Computed values

| Compound | Space group | Case | Functional | Result |
|---|---|---|---|---|
| Sn3S4SeTe | P3m1 | - | rev-vdW-DF2 | ΔE_f -0.38 eV/atom |
| Ag3CuSe2 | R32 | -1.5% biaxial strain in the (11-20) plane | BEEF-vdW | volume 22.4 Å³ per atom |
| PbLa2Nb2O9 | I4/mmm | - | r²SCAN | volume 14.0 Å³ per atom |
| Hf2Cr | C2/m | - | HSE12s | calculated band gap 0.00 eV |